First-principles data

At the r2SCAN meta-GGA level, LuZrTc₄ (#216) shows an energy of formation of -0.29 eV per atom.
According to r2SCAN+D4, GaSe2 (P21) has an energy of formation of -0.49 eV per atom.
According to r2SCAN meta-GGA, LuAlCO (#156) has an energy of formation of -1.88 eV per atom.
At the r2SCAN meta-GGA level, LaMgGa (P-62m) shows an energy of formation of -0.55 eV per atom.
At the r2SCAN meta-GGA level, TlBiCl₂F₂ (#166) shows an energy of formation of -1.78 eV per atom.
At the HSE06 hybrid DFT level, LaIn₃O₆ (#146) shows an energy of formation of -2.06 eV per atom.
At the r2SCAN meta-GGA level, Ca2ZnSi3 (Imm2) shows an energy of formation of -0.49 eV per atom.
According to r2SCAN+rVV10, AgNbS2 (P63mc) has an energy of formation of -0.93 eV per atom.
At the r2SCAN+rVV10 level, Na₃SbS₃ (#160) shows an energy of formation of -0.96 eV per atom.
At the r2SCAN+rVV10 level, InI (#221) shows an energy of formation of -0.46 eV per atom. In experiments on InI (Cmcm), the formation enthalpy is -27.8 kcal/mol (298 K).
At the r2SCAN meta-GGA level, ordered Na₀.₅Li₀.₅NbO₃ (#7) shows an energy of formation of -2.75 eV per atom.
At the r2SCAN+rVV10 level, BaGe2Br6 (P4/mmm) shows an energy of formation of -1.12 eV per atom.
According to r2SCAN meta-GGA, LuAlC (P-3m1) has an energy of formation of -0.34 eV per atom.
At the r2SCAN meta-GGA level, NaAlMoO₄F₂ (#14) shows an energy of formation of -2.78 eV per atom.
At the r2SCAN meta-GGA level, AgI (#156) shows an energy of formation of -0.27 eV per atom. When AgI (hexagonal, P63mc) is measured, the formation enthalpy is -14.9 kcal/mol.
At the r2SCAN meta-GGA level, K₂AgP (#63) shows an energy of formation of -0.45 eV per atom.